intermediate of H3PO4-mediated Hf-N bond scission in HfF3-NH2 (cluster model of the surface oxide on Hf nitride) in water, 3 further explicit waters, etchant at 1 mol/L, a path on which the metal first binds the new group; at this point: with the bond whole and a new group other than water on the metal / ωB97M-V/SMD//B3LYP-D4 / Hf-N Wiberg bond order (bond to the leaving group) 0.35 / intrinsic atomic orbital charge on the central Hf 1.87 e / intrinsic atomic orbital charge on the leaving N -0.81 e
the second transition state in the aqueous cleavage of the Hf-N bond of Hf(OH)3-NHHf(OH)3 (a cluster model of the oxidised surface of a nitride of Hf) by HF with H3O⁺, 3 further explicit waters, etchant at 1 mol/L, its parts already together, a path on which the metal first binds the new group; at this point: Hf-N breaks and H transfer / ωB97M-V/SMD//B3LYP-D4 / Hf-N Wiberg bond order (bond to the leaving group) 0.13 / intrinsic atomic orbital charge on the central Hf 1.78 e / intrinsic atomic orbital charge on the leaving N -0.99 e